Calculated properties

- formation of SiHF2SiHI2 from SiH2I2 and SiF2 via gas-phase insertion: CCSD(T)//ωB97X-D3(BJ) (remark: the same calculation in ωB97M-V missed its lab check on activation energies; its basis overbinds saddles with such heavy atoms, so the barrier is probably too low) activation enthalpy at 298 K (from separated reactants, singlet path) 104.8 kJ/mol
- chlorinated rutile TiO2(110), with 2.6 terminal Cl and 2.6 bridging Cl per nm², O atom (bonded to H and C, and to Ti of the surface; donating an H bond to Cl) of intact adsorbed EtOH, coverage 0.87 per nm²: r2SCAN+rVV10 bond length O-H 0.98 Å, bond length O-C 1.45 Å, bond length O-Ti (to the surface) 2.07 Å, hydrogen-bond length from H to its acceptor (donated to Cl) 2.10 Å, height above the adsorbate-free surface's top heavy atom -0.5 Å
- C in place of Si close to the boundary between the SiO2 film and the 4H-SiC(1-100) substrate, 0.3 Å into the amorphous SiO2 from interface 1, at a site bonded to 1 C + 3 O, Fermi level at the VBM of 4H-SiC, against graphite and Si: DFT-r2SCAN (remark: one site in one model; not checked against measurements) formation energy (charge +1) 6.18 eV, formation energy (charge 0) 5.38 eV
- clean Ta(110), ordered monolayer of the carboxylic acid C12H25NO2 (R-COOH → RCOO* + ½ H2, R = 11-aminoundecyl), 5.21 molecules/nm², 2 per cell: r2SCAN+rVV10 on rev-vdW-DF2 geometries (remark: not checked against measurements; a carboxylate has bent over, and binds through its carbon too) reaction energy per molecule (from the uncoated surface and the gas, negative if favourable) -4.44 eV
- cubic Y2O3, Al substitutional on Y (Al_Y), Y site with O coordination number 6 and average bond distance 2.28 Å, supercell moment 2 μB for charge +2, 1 μB for charge +1: DD-r2SCAN (remark: such values missed their lab check) vertical emission energy if radiative (electron capture at charge +2) 4.06 eV, vertical photoionization energy (electron release from charge +1) 6.69 eV
- gaseous CHF2CN, name: difluoroacetonitrile: binary-encounter-Bethe (BEB) theory on G0W0 levels//ωB97X-D3(BJ) (remark: not checked against measurements) electron-impact ionization rate coefficient (Maxwellian electrons, kT = 2 eV) 2.8e-17 m³/s, electron-impact ionization rate coefficient (Maxwellian electrons, kT = 3 eV) 4.2e-16 m³/s, electron-impact ionization rate coefficient (Maxwellian electrons, kT = 5 eV) 4.4e-15 m³/s, electron-impact ionization rate coefficient (Maxwellian electrons, kT = 10 eV) 3.3e-14 m³/s
- Cl-covered Ge(001)-2×1, reaction SiH2(g) + Cl* → SiH2Cl* (insertion in a surface bond) at a surface Sn atom next to Ge, slab model with a 2.56 nm² lateral cell: transition-state theory on ωB97M-V//r2SCAN+rVV10 (remark: not checked against measurements; a lower path may exist) log10 of the rate constant of crossing the barrier in s⁻¹ (from the adsorbed state, 300 °C) 11.1, log10 of the rate constant of crossing the barrier in s⁻¹ (from the adsorbed state, 400 °C) 11.3, log10 of the rate constant of crossing the barrier in s⁻¹ (from the adsorbed state, 500 °C) 11.4
- amorphous Ga-Zn oxide (Ga:Zn = 2:1), O atom (neighbours Ga at 1.92 Å (which has 4 O), Ga at 2.00 Å (4 O), Ga at 2.05 Å (5 O), Zn at 2.20 Å (4 O); 2.88 Å from the defect) at an O vacancy (charge +1; the missing O was bonded to 3 Ga; nearest metals Ga at 1.6 Å, Ga at 2.1 Å, Ga at 2.2 Å, Ga at 3.1 Å and Zn at 3.3 Å): HSE06 on r2SCAN geometries (remark: a learned potential made the glass; this form is never the stable one in HSE06) net s spin on the atom (in its PAW sphere) 0.004 electrons, net p spin on the atom (in its PAW sphere) 0.044 electrons
- hexafluoroacetylacetone (enol) adsorbed on a free monolayer of h-BN, coverage 0.74 × 10¹⁴ cm⁻², molecular state: r2SCAN+rVV10 (remark: not checked against measurements) adsorption energy (negative if bound) -0.60 eV
- the aqueous cleavage of the V-O bond of VO(OH)2-OVO(OH)2 (a cluster model of V2O5) by F⁻, 3 further explicit waters, etchant at 1 mol/L, an alternative to the lowest path found, a path on which the metal first binds the new group: PBE0-D3(BJ)/SMD//B3LYP-D4 (remark: this method missed its lab check; a structure keeps a stray imaginary mode; the metal has fewer neighbors than in many solids, so may react far more easily than its film; the metal may hold too few waters; ωB97M-V's barriers on metals are below measured ones; forms with a further bridge, which can be much lower, were left out) Gibbs energy barrier at 25 °C (largest rise from the reactants or any minimum reached first) 56.0 kJ/mol
- reaction AlH(CH3)2* → Al(CH3)2* + H* on Al-terminated RuAl(100) precovered with 1.9 tmm per nm², 1.07 nm² cell, tmm: trimethylenemethane: r2SCAN+rVV10//rev-vdW-DF2 (remark: the same calculation in rev-vdW-DF2 missed its lab check on clean surfaces' barriers) activation barrier from the adsorbed reactant 1.51 eV, reverse activation barrier from the separately adsorbed products 0.60 eV, energy of the transition state relative to the gas-phase reactant -0.74 eV, energy of the transition state less that on the clean surface, both relative to the gas 0.21 eV
- breaking of the Si-Ge bond in a cluster model of SiGe, SiH2(GeH3)-GeH3, on reaction with HF in the aqueous phase, +1 explicit H2O, [etchant] = 1 M, associative route: PBE0-D3(BJ)/SMD//B3LYP-D4 (remark: this method missed its lab check; the change with temperature is unreliable; ωB97M-V's barriers for Ge and SiGe are far above those from measured etch rates) log10 of the Eyring rate per bond in s⁻¹ (80 °C, 1 mol/L of etchant) -8.8
- α-cristobalite SiO2(101) with a single-silanol density of 4.9 nm⁻², band of the bend of OH bonded to Si (mixed with the rock of CH3 bonded to C; antisymmetric N-C stretch of CH2 bonded to C and N; the higher in wavenumber of 2 such; one mode per cell) at the reacting site after the step O-SiMe3* + SiH2(NEt2)2 → O-SiH2(NEt2)* + SiMe3(NEt2) (earlier: SiMe3(NMe2) binds at O-H and loses NMe2 as HNMe2), computational cell 1.6 nm² in area: r2SCAN+rVV10 (remark: the product may have lower forms) share of the named motion in the band 29 %
- Co [No. 194], shear plane (0001), shear direction [2-1-10], remaining stresses zero: DFT-PBEsol strain normal to the plane (at 1.4% shear strain) 0.0 %, strain normal to the plane (at 3.5% shear strain) 0.1 %, strain normal to the plane (at 7% shear strain) 0.3 %, strain normal to the plane (at 10.5% shear strain) 0.7 %
- hydroxylated α-Al2O3(0001), with 5.1 terminal OH and 5.1 bridging OH per nm², reaction O-H* + ZrCl4 → O-ZrCl3* + HCl (first ligand exchange), 1.37 nm² cell: RPBE//r2SCAN+rVV10 (remark: not checked against measurements; includes a rearrangement of the surface; other bonds change too) adsorption energy before reaction (negative if bound) 0.07 eV
- gas-phase ligand exchange Rh(EtCp)(chd) + AlH3 → RhH(chd) + AlH2(EtCp), chd: 1,3-cyclohexadiene: transition-state theory with Eckart tunneling on PBE0-D3(BJ)//ωB97X-D3(BJ) (remark: not checked against measurements; in ωB97M-V at 300 °C it's limited by the products' separation, so only an upper bound) log10 of the rate constant in cm³ molecule⁻¹ s⁻¹ (100 °C, high-pressure limit) -27.4, log10 of the rate constant in cm³ molecule⁻¹ s⁻¹ (200 °C, high-pressure limit) -22.9, log10 of the rate constant in cm³ molecule⁻¹ s⁻¹ (300 °C, high-pressure limit) -20.0, log10 of the rate constant in cm³ molecule⁻¹ s⁻¹ (400 °C, high-pressure limit) -17.9